Simulation summary

Ti-doped polar orthorhombic HfO2 (Pca2₁) with Ti on 6.25% of cation sites, (111) film at +2% biaxial strain, one quasi-random Hf30Ti2O64 cell, uniform polarization reversal through the tetragonal structure | LDA (remark: the same calculation in r2SCAN+rVV10 missed its lab check; the tetragonal structure is distorted; real films switch at far lower fields) | intrinsic Ec from the steepest slope of the path (forward) 12.1 MV/cm | ideal coercive field from the steepest point of the switching energy profile, backward 17.9 MV/cm
4H-carborundum, iron on the silicon site, in its lowest form at each charge | r2SCAN (remark: not checked against measurements) | minimum principal component of the elastic dipole tensor, charge state -1, Fermi level at the valence band maximum (positive for expansion) 4.7 eV | middle of the three eigenvalues of the elastic dipole P, charge state q = -1, Fermi level pinned at the VBM, P > 0 for expansion 4.7 eV | largest principal value of the elastic dipole tensor in charge state -1 with the Fermi level at the VBM (positive for lattice expansion) 8.9 eV
polar o-phase (Pca21) Hf0.5Zr0.5O2 (101) film with 8 layers of metal ions and vacuum on both sides, polar axis c, Hf and Zr in alternate planes, at -1.5% biaxial strain, with 1 × (OH⁻ added on the positive face and H⁺ added on the negative face) per 36 Å² cell | r2SCAN+rVV10 (remark: not checked against measurements) | polar displacement ratio u_mid/u_bulk (mid-film component along u_bulk) 112 % | in-plane cation–anion polar displacement magnitude δ∥ at the film center 0.239 Å | surface-normal component of the polar displacement at mid-thickness (cations vs. anions, toward the positive face) 0.236 Å
amorphous TiO2 with 4.1 OH per nm², reaction O-H* + Ru(PhEt)(Et-chd) → O-Ru(Et-chd)(PhEt·H)* (Ru(PhEt)(Et-chd) = (1-ethyl-1,4-cyclohexadiene)(ethylbenzene)ruthenium), 1.46 nm² cell | r2SCAN+rVV10 (remark: this method missed its lab check on barriers; a higher saddle may lie on the way; a lower path may exist; one patch of a glass that a learned potential made; the saddle covers only part of the step) | transition-state energy referenced to the reactants at infinite separation -0.14 eV
first transition state in the aqueous cleavage of the Si-O bond of Si(OSiH3)F2-OSiH3 (a cluster model of SiO2) by acetic acid, 3 further explicit waters, etchant at 1 mol/L, associative path; at this point: Si-O forms | B3LYP-D4/C-PCM | distance between the central Si and the leaving O 1.627 Å | imaginary frequency magnitude 110 cm⁻¹ | forming Si–O bond distance 2.240 Å | bond angle between the attacking and departing groups 82 °
the aqueous conversion of [Hf(OH)(H2O)7]³⁺ (dodecahedral, singlet) to [Hf(OH)(H2O)6]³⁺ (pentagonal bipyramidal, singlet), balanced by liquid water | r2SCAN-D4/SMD//B3LYP-D4 with no outer waters (remark: not checked against measurements) | standard Gibbs energy change (ΔG°, 25 °C) 8.0 kJ/mol
Sc-doped monoclinic ZrO2 (P21/c) with Sc on 6.25% of cation sites and charge-compensating vacancies on 1.56% of O sites, stress-free, one quasi-random Zr30Sc2O63 cell | LDA | εr^S (static, mean) 19.1 | lowest principal clamped static permittivity ε^S 16.0 | intermediate principal low-frequency dielectric constant at constant strain, ionic plus electronic 19.8 | highest principal component of the static clamped-strain permittivity 21.4
polar Pca2_1 Hf0.5Zr0.5O2(001) slab between the (110) faces of two tungsten electrodes shorted together, 8 cation planes thick, ordered alloy, bcc W strained to fit the film, abrupt single-domain model, polarization counted from cubic fluorite, with 1/2 O removed for each outermost cation at its top interface, polarized away from the top interface | LDA on r2SCAN+rVV10 geometries (remark: not checked against measurements; includes any change in the interface's reconstruction) | energy relative to the stoichiometric interface (O2 reference at 0 K, uncorrected) 4.69 eV per O removed
the gas-phase reaction OCHNCO → HCO + NCO | a collision-limit estimate on CCSD(T)//PBE0-D3(BJ) with Lindemann falloff (remark: not checked against measurements) | decadic logarithm of the maximum rate coefficient in s⁻¹ at 300 °C in 100 Pa of N2 -18.8
SiO2 in P3121, α-quartz structure, in shear on (01-11) along [2-1-10], other stresses relaxed | r2SCAN (remark: the indices depend on the axes' setting, which may be turned 180° about c from the usual one) | elastic strain energy per atom at a shear strain of 1.4% 0.2 meV per atom | elastic strain energy per atom at a shear strain of 3.5% 1.4 meV per atom | elastic strain energy per atom at a shear strain of 7% 5.7 meV per atom | elastic strain energy per atom at a shear strain of 10.5% 13.6 meV per atom | elastic strain energy per atom at a shear strain of 14% 25.8 meV per atom | elastic strain energy per atom at a shear strain of 17.5% 43.8 meV per atom
SiO2 on Si(001), O atom (bonded to 2 Si at 1.61 to 1.63 Å with an angle of 144°; 3.9 Å from the defect's centre; 1.8 Å into the amorphous SiO2 from the interface) at a Si dangling bond (backed by three Si, a model of the Pb1 centre) with N in place of the Si (charge 0; 1.2 Å into the Si from the interface) in a stack | HSE06 (remark: one small model of the interface) | IAO atomic charge of oxygen in the electronic ground state -0.92 e
C5Me5H adsorbed on bare Cu(111), coverage 1.14 per nm², intact | vdW-DF2 (remark: the same calculation in r2SCAN+rVV10 missed its lab check) | adsorption energy, defined as E(adsorbate/surface) − E(surface) − E(free adsorbate) -0.77 eV
aqueous [Sr(C2H6O7P2)(H2O)5], square antiprismatic, singlet, ligand bound by 1 alcohol OH and 2 phosphoryl O, protonated at coordinated alcohol O and phosphoryl O ×2; ligand, in any protonation state: 1-hydroxyethane-1,1-diphosphonate | ωB97M-V/SMD//B3LYP-D4 with no outer waters | E_HOMO -9.701 eV | ε_LUMO (orbital may be diffuse) 0.393 eV | solvation free energy (continuum model) -323.1 kJ/mol | dipole moment 28.68 D
amorphous indium gallium zinc oxide with an atomic ratio of In:Ga:Zn = 3:2:1, O atom (bonded to 3 In and 1 Ga at 1.92 to 2.32 Å), defect-free, quenched sample 1 | HSE06 on r2SCAN geometries (remark: such values missed their lab check; a learned potential made the glass) | NQCC C_Q for ¹⁷O -1.84 MHz
solid Zn(C8H16NS2)2 (C8H16NS2 has SMILES CCCN(C(=S)[S-])C(C)CC), molecular crystal, space group P21/c, 4 formula units per primitive cell, an ordered model of a disordered crystal | rev-vdW-DF2 | average zinc–sulfur bond length 2.359 Å | shortest intermolecular sulfur–sulfur contact distance 3.20 Å | minimum intermolecular S–H distance 2.69 Å | minimum intermolecular C–H distance 2.73 Å | minimum intermolecular Zn–C distance 3.87 Å
amorphous In2O3, O atom (bonded to 4 In; 3.01 Å from the defect) at interstitial H (charge -1; as H on metal; nearest metals In at 1.8 Å, In at 2.0 Å, In at 3.1 Å, In at 3.4 Å and In at 3.4 Å) | LAK on r2SCAN geometries (remark: such values missed their lab check; a learned potential made the glass; usually not the lowest form at this charge; includes a lasting rearrangement of the glass) | NQCC C_Q for ¹⁷O -1.95 MHz
Si in Fd-3m, Co on Si's site at the Frank partial of interstitial type, Burgers vector 1/3⟨111⟩, line along ⟨110⟩, fault plane (111), core structure: 5/7 ring, with every atom fourfold, one defect per 15.4 Å of line | r2SCAN (remark: not checked against measurements) | ε(+1/0) − E_VBM,bulk at the core 0.27 eV | ε(0/-1) − E_VBM,bulk at the core 0.37 eV | bulk defect level (+1/0) above Ev 0.19 eV | bulk defect level (0/-1) above Ev 0.49 eV
amorphous InGaZnO4 (cooled at 3 K/ps), O atom (bonded to 3 Ga; 2.52 Å from the defect) at an O vacancy holding one H (charge +1; as H on metal; the missing O was bonded to 2 Ga and 1 Zn; nearest metals Ga at 1.8 Å, Ga at 2.0 Å, Zn at 2.7 Å, Zn at 2.9 Å and Zn at 3.2 Å) | LAK on r2SCAN geometries (remark: such values missed their lab check; a learned potential made the glass) | NQCC C_Q for ¹⁷O 4.56 MHz
ionizing electron–In(OH)2 collision producing In(OH) + OH⁺ + 2e in the gas phase | B2GP-PLYP-D3(BJ)//ωB97X-D3(BJ) (remark: not checked against measurements) | thermochemical threshold Eth(0 K) 14.59 eV
Na–Sn pair (neutral atoms, isolated), lowest electronic state found | scalar-relativistic r2SCAN | energy of the next electron configuration found above the lowest at 0.9 Å separation 0.40 eV | energy of the next electron configuration found above the lowest at 1 Å separation 0.07 eV | energy of the next electron configuration found above the lowest at 1.1 Å separation 0.13 eV | energy of the next electron configuration found above the lowest at 1.2 Å separation 0.24 eV | energy of the next electron configuration found above the lowest at 1.3 Å separation 0.32 eV | energy of the next electron configuration found above the lowest at 1.4 Å separation 0.39 eV
B at the coincidence interface of Mo(110) with bcc Ta(110), one solute atom per 0.63 nm², matched at 9:8 surface cells, rotated by 19.5°, Ta strained by 1.1% and 1.1% | RPBE (remark: the same calculation in r2SCAN missed its lab check; an idealized interface, with no sites tried inside the Ta; an atom of the conductor has entered the other material) | Rice-Wang change in cleavage work per impurity atom (negative when embrittling), impurity left on the Ta side of the cleaved interface -1.04 eV
tungsten adatom on molybdenum (110), unreacted with the surface | RPBE (remark: the same calculation in r2SCAN+rVV10 missed its lab check) | single-atom adsorption strength relative to the gas-phase atom (higher = more strongly bound) 6.09 eV
formation of MoO2 and CO2 from MoO3 and CO by gas-phase O-atom transfer | ωB97M-V//ωB97X-D3(BJ) (remark: this method missed its lab check on transition metals' reaction enthalpies) | enthalpy of reaction at 298 K 22.5 kJ/mol | Gibbs free energy of reaction at 100 °C and 1 bar 19.6 kJ/mol | Gibbs free energy of reaction at 200 °C and 1 bar 19.0 kJ/mol | Gibbs free energy of reaction at 300 °C and 1 bar 18.5 kJ/mol | Gibbs free energy of reaction at 400 °C and 1 bar 18.1 kJ/mol
NH2 adlayer on the Si-terminated Mo3Si (110) facet, 1.35 nm² cell | rev-vdW-DF2 (remark: not checked against measurements) | adsorbate formation energy averaged over the layer, 0.7 nm⁻², with chemical potentials set by NH3(g) and H2(g) -0.87 eV | adsorbate formation energy averaged over the layer, 3.0 nm⁻², with chemical potentials set by NH3(g) and H2(g) -0.85 eV | adsorbate formation energy averaged over the layer, 4.4 nm⁻², with chemical potentials set by NH3(g) and H2(g) -0.78 eV | adsorbate formation energy averaged over the layer, 5.9 nm⁻², with chemical potentials set by NH3(g) and H2(g) -0.73 eV | adsorbate formation energy averaged over the layer, 8.9 nm⁻², with chemical potentials set by NH3(g) and H2(g) -0.57 eV | adsorbate formation energy averaged over the layer, 10.3 nm⁻², with chemical potentials set by NH3(g) and H2(g) -0.47 eV
atomic I adsorbed on N-terminated ε-TaN(10-11) | detailed balance with unit sticking on RPBE//rev-vdW-DF2 (remark: the same calculation in rev-vdW-DF2 missed its lab check on binding energies) | lg(k_des/s⁻¹) at T = 200 °C -19.7 | lg(k_des/s⁻¹) at T = 300 °C -13.8 | lg(k_des/s⁻¹) at T = 400 °C -9.7
aluminium in Fm-3m, No. 225, freestanding 0.92-nm-thick (111)-oriented thin film, 4 atomic layers | RPBE on rescaled r2SCAN geometries (remark: this method missed its lab check on elements' work functions) | Φ 3.98 eV
p(2×2)-O/Ir(111) (0.25 ML, fcc hollow), C atom (in C4H10AlO; bonded to H, O and 2 C) of reacted AlMe2(OiPr) (split into C4H10AlO (on Ir and O) and CH3 (on O)), coverage 0.98 per nm² | RPBE ΔSCF on r2SCAN+rVV10 geometries (remark: its lab check passed, but had no case like this; other products may be lower) | C 1s core-electron binding energy (CEBE) from EF on a scale anchored to one measured line 285.93 eV
Pca2₁ HfO2 with 3.12% Ba on cation sites, compensated by vacancies on 1.56% of O sites, (001) film at -1% biaxial strain, one quasi-random Hf31BaO63 cell, uniform polarization reversal with oxygen crossing the cation planes, through Pbcm | r2SCAN (remark: not checked against measurements) | energy barrier for polarization reversal 163.9 meV per formula unit | total energy change on polarization reversal with the dopant configuration frozen -0.1 meV per formula unit | ½ΔP on switching, c-axis component 65.2 μC/cm²
Lu-doped antipolar orthorhombic Pbca ZrO2 with 6.25% Lu on the cation sites and 1.56% charge-compensating O vacancies on the O sites, stress-free, one quasi-random Zr30Lu2O63 cell | LDA (remark: not checked against measurements) | smallest pseudocubic lattice constant 4.997 Å | intermediate pseudocubic lattice constant 5.054 Å | length of the longest pseudocubic cell edge 5.215 Å
Pca2₁ ZrO2 with 6.25% Er on cation sites, compensated by vacancies on 1.56% of O sites, stress-free, one quasi-random Zr30Er2O63 cell, uniform polarization reversal with oxygen crossing the cation planes, through Pbcm | r2SCAN+rVV10 | average relative displacement of anions and cations on polarization reversal 0.718 Å | mean effective charge of an anion over its switching displacement -2.01 e
dissociative electron capture by gaseous LuOF to give LuO + F⁻ | CCSD(T)//ωB97X-D3(BJ) (remark: not checked against measurements) | thermochemical threshold Eth(0 K) 2.34 eV
amorphous In-Ga-Zn oxide (In:Ga:Zn = 3:1:1), defect-free | r2SCAN (remark: such values missed their lab check; a learned potential made the glass) | site- and sample-averaged magnitude of the quadrupolar coupling C_Q for ¹⁷O (4 quenched samples) 3.27 MHz | mean absolute ¹⁷O quadrupolar coupling constant C_Q (minimum of 4 quenched samples) 3.06 MHz | average magnitude of the ¹⁷O quadrupole coupling constant C_Q, highest of 4 melt-quenched structures 3.48 MHz | scatter (1σ) of the mean size of the quadrupole coupling C_Q of ¹⁷O (over 4 quenched samples) 0.18 MHz | mean size of the quadrupole coupling C_Q of ⁶⁷Zn (mean over 4 quenched samples) 21.8 MHz | mean size of the quadrupole coupling C_Q of ⁶⁷Zn (lowest of 4 quenched samples) 19.4 MHz